[r²SCAN] ordered Ba₀.₂Sr₀.₆Ca₀.₂Te (Cm, #8): hole effective mass (harmonic mean over directions) = 0.389 m₀, VRH shear modulus G = 21.69 GPa, Hill Young's modulus EH = 53.80 GPa, maximum zone-centre vibrational frequency of the computational cell = 162.8 cm^-1, energy of mixing ΔE_mix (reference states: BaCa₄Te₅ and BaSr₄Te₅, both in space group C2/m) = 5.026 meV atom⁻¹, Voigt-Reuss-Hill Poisson ratio ν_VRH = 0.240
[HSE] AuRhO2 (P63/mmc): bulk modulus B0 = 193 GPa
[HSE] NiGaO₃ (P6₃/mmc, #194): volume per atom = 10.0 A^3/atom
[GGA-PBEsol] CaZn₂AlGa (F222, #22): calculated electronic band gap = 0.00 eV
[HISS] ilmenite-type LiNbO₃, +1.5% [11̄00]/[112̄0] shear strain: calculated direct band gap = 6.411 eV, strain-induced change in total energy = 0.478 meV atom⁻¹, shear stress = 0.923 GPa [expt.: unstrained LiNbO3 (R3c): smallest direct gap = 3.8 eV (single crystal, optical absorption)]
[r²SCAN] ScHfIr2 (I4/mmm): D(E) averaged from about 0.2 eV below to about 0.2 eV above EF = 0.414 states/eV per atom, Fermi-surface average of vF = 5.734 10⁵ m/s, unscreened plasma energy averaged over polarisation directions = 5.116 eV, ħω_p,ab = 3.056 eV, c-axis unscreened plasma energy = 7.736 eV, (ρλ)_avg over directions = 13.76 10⁻¹⁶ Ω m²
[BLYP] CuSbSe (Pnma, #62): volume per atom = 27.6 A^3/atom
[SCAN] SrAg2Se2 (P-3m1), on the lattice of SrAg2S2: calculated direct band gap = 1.069 eV